Interstitial W at the 90° Shockley partial in Si (Fd-3m) (Burgers vector 1/6⟨112⟩, line along ⟨110⟩, glide plane (111), core structure: glide set, with the single-period reconstruction, one defect per 15.4 Å of line) was studied in r2SCAN (remark: this method missed its lab check), where its binding energy to the dislocation (positive if they attract, charge 0) equals 0.78 eV and its binding energy to the dislocation (positive if they attract, charge +1) equals 0.75 eV.